Task: estimate the r²SCAN result for the Sr-La-Pd compound Sr₂LaPd₂ (P4/mbm).
Answer: V_zz(Sr) 4.84 ×10²¹ V/m², asymmetry parameter of the electric field gradient at Sr 0.57, magnitude of the Sr quadrupole coupling constant 35.7 MHz, highest Sr NQR frequency 5.78 MHz, V_zz(La) 8.26 ×10²¹ V/m² and asymmetry parameter of the electric field gradient at La 0.00

Q: What does r2SCAN+rVV10 give for Fr₂PS₅ (P-1)?
A: The V_zz(P) is 4.44 ×10²¹ V/m² and the asymmetry parameter of the electric field gradient at P is 0.29.

Task: estimate the r2SCAN+rVV10 result for CsKSnS₃ (cesium potassium tin sulfide) (C2/m).
Answer: V_zz(Cs) 5.34 ×10²¹ V/m², asymmetry parameter of the electric field gradient at Cs 0.12, magnitude of the Cs quadrupole coupling constant 0.443 MHz, highest Cs NQR frequency 0.095 MHz, V_zz(K) -0.82 ×10²¹ V/m² and asymmetry parameter of the electric field gradient at K 0.51

Q: What does r2SCAN+rVV10 give for Sn₂Te₂Se (R-3m)?
A: The V_zz(Sn) is 0.50 ×10²¹ V/m², the asymmetry parameter of the electric field gradient at Sn is 0.00, the V_zz(Se) is -5.11 ×10²¹ V/m² and the asymmetry parameter of the electric field gradient at Se is 0.00.

Task: estimate the r²SCAN result for NaLa3SiS7 (P63).
Answer: V_zz(Na) 0.47 ×10²¹ V/m², asymmetry parameter of the electric field gradient at Na 0.00, magnitude of the Na quadrupole coupling constant 1.19 MHz, highest Na NQR frequency 0.597 MHz, V_zz(La) 7.85 ×10²¹ V/m² and asymmetry parameter of the electric field gradient at La 0.99

Task: estimate the r²SCAN result for the Zr-Zn compound Zr₄Zn₃ (P6/mmm).
Answer: V_zz(Zn) 4.42 ×10²¹ V/m², asymmetry parameter of the electric field gradient at Zn 0.10, magnitude of the Zn quadrupole coupling constant 13.0 MHz and highest Zn NQR frequency 3.90 MHz

Q: What does r²SCAN give for SrPdIn6 (P4/mmm)?
A: The V_zz(Sr) is 2.80 ×10²¹ V/m², the asymmetry parameter of the electric field gradient at Sr is 0.00, the magnitude of the Sr quadrupole coupling constant is 20.6 MHz and the highest Sr NQR frequency is 3.44 MHz.

Task: estimate the r²SCAN result for Rh2Cu5 (C2/c).
Answer: V_zz(Rh) 3.33 ×10²¹ V/m² and asymmetry parameter of the electric field gradient at Rh 0.56

Task: estimate the r²SCAN result for the Mg-Nb-Ga compound Mg₁₄NbGa (Amm2).
Answer: V_zz(Nb) 1.42 ×10²¹ V/m², asymmetry parameter of the electric field gradient at Nb 0.28, magnitude of the Nb quadrupole coupling constant 11.0 MHz, highest Nb NQR frequency 1.82 MHz, V_zz(Ga) -7.49 ×10²¹ V/m² and asymmetry parameter of the electric field gradient at Ga 0.06

Q: What does r2SCAN+rVV10 give for AuSn4Te2Se (P2/m)?
A: The V_zz(Se) is -3.24 ×10²¹ V/m² and the asymmetry parameter of the electric field gradient at Se is 0.27.

Task: estimate the r²SCAN result for the Ti-Co-Al compound TiCoAl₂ (Cmcm).
Answer: V_zz(Ti) -4.29 ×10²¹ V/m², asymmetry parameter of the electric field gradient at Ti 0.25, magnitude of the Ti quadrupole coupling constant 25.6 MHz, highest Ti NQR frequency 5.46 MHz, V_zz(Co) -2.25 ×10²¹ V/m² and asymmetry parameter of the electric field gradient at Co 0.63

Q: What does r2SCAN+rVV10 give for K₃NaTl₄Br₈ (potassium sodium thallium bromide) (R-3m)?
A: The V_zz(K) is 0.33 ×10²¹ V/m², the asymmetry parameter of the electric field gradient at K is 0.86, the magnitude of the K quadrupole coupling constant is 0.486 MHz, the highest K NQR frequency is 0.271 MHz, the V_zz(Na) is -0.01 ×10²¹ V/m² and the asymmetry parameter of the electric field gradient at Na is 0.00.

Task: estimate the r2SCAN+rVV10 result for RbCuHfSe₃ (rubidium copper hafnium selenide) (P2₁/m).
Answer: V_zz(Rb) -3.38 ×10²¹ V/m², asymmetry parameter of the electric field gradient at Rb 0.44, magnitude of the Rb quadrupole coupling constant 10.9 MHz, highest Rb NQR frequency 5.64 MHz, V_zz(Cu) 2.12 ×10²¹ V/m² and asymmetry parameter of the electric field gradient at Cu 0.07

Q: What does r²SCAN give for Tl₂SnF₄ (thallium tin fluoride) (P2₁/m)?
A: The V_zz(Sn) is -24.1 ×10²¹ V/m² and the asymmetry parameter of the electric field gradient at Sn is 0.37.

Task: estimate the r2SCAN+rVV10 result for C₁₂H₁₅CuN₃O₅ (P-1).
Answer: V_zz(Cu) -17.7 ×10²¹ V/m², asymmetry parameter of the electric field gradient at Cu 0.05, magnitude of the Cu quadrupole coupling constant 94.0 MHz and highest Cu NQR frequency 47.0 MHz

Task: estimate the r²SCAN result for Pd₄SnSb (palladium tin antimonide) (Pnma).
Answer: V_zz(Sn) 17.0 ×10²¹ V/m², asymmetry parameter of the electric field gradient at Sn 0.33, V_zz(Sb) 14.6 ×10²¹ V/m², asymmetry parameter of the electric field gradient at Sb 0.65, magnitude of the Sb quadrupole coupling constant 192 MHz and highest Sb NQR frequency 53.8 MHz

Task: estimate the r²SCAN result for TaV5W4 (P4/mmm).
Answer: V_zz(Ta) -3.01 ×10²¹ V/m², asymmetry parameter of the electric field gradient at Ta 0.00, magnitude of the Ta quadrupole coupling constant 231 MHz and highest Ta NQR frequency 49.4 MHz

Q: What does r2SCAN+rVV10 give for CdBa₂Te₂F₂ (P-4m2)?
A: The V_zz(Te) is -26.7 ×10²¹ V/m² and the asymmetry parameter of the electric field gradient at Te is 0.57.

Task: estimate the r²SCAN result for the Ca-Au-Bi compound Ca₃Au₂Bi (P-3m1).
Answer: V_zz(Bi) 14.3 ×10²¹ V/m², asymmetry parameter of the electric field gradient at Bi 0.00, magnitude of the Bi quadrupole coupling constant 146 MHz and highest Bi NQR frequency 24.3 MHz

Q: What does r²SCAN give for Mg₅Ga₂As₆ (magnesium gallium arsenide) (Pbam)?
A: The V_zz(Ga) is 1.57 ×10²¹ V/m², the asymmetry parameter of the electric field gradient at Ga is 0.72, the magnitude of the Ga quadrupole coupling constant is 6.49 MHz and the highest Ga NQR frequency is 3.52 MHz.

Task: estimate the r2SCAN+rVV10 result for KSbPo₂ (C2/c).
Answer: V_zz(K) 1.70 ×10²¹ V/m², asymmetry parameter of the electric field gradient at K 0.41, magnitude of the K quadrupole coupling constant 2.47 MHz, highest K NQR frequency 1.27 MHz, V_zz(Sb) -12.4 ×10²¹ V/m² and asymmetry parameter of the electric field gradient at Sb 0.93

Q: What does r²SCAN give for the Gd-Mg-Tl-In compound Gd₃Mg₃TlIn₂ (P-62m)?
A: The V_zz(Gd) is 12.2 ×10²¹ V/m², the asymmetry parameter of the electric field gradient at Gd is 0.96, the magnitude of the Gd quadrupole coupling constant is 376 MHz, the highest Gd NQR frequency is 215 MHz, the V_zz(Mg) is -0.37 ×10²¹ V/m² and the asymmetry parameter of the electric field gradient at Mg is 0.87.

Task: estimate the r²SCAN result for the Mn-Pt compound MnPt₃ (I4/mmm).
Answer: V_zz(Mn) 0.11 ×10²¹ V/m², asymmetry parameter of the electric field gradient at Mn 0.00, magnitude of the Mn quadrupole coupling constant 0.917 MHz and highest Mn NQR frequency 0.275 MHz

Task: estimate the r²SCAN result for the Fe-Ni compound FeNi (Pmmn).
Answer: V_zz(Fe) 0.52 ×10²¹ V/m², asymmetry parameter of the electric field gradient at Fe 0.90, V_zz(Ni) 2.70 ×10²¹ V/m², asymmetry parameter of the electric field gradient at Ni 0.97, magnitude of the Ni quadrupole coupling constant 10.6 MHz and highest Ni NQR frequency 6.05 MHz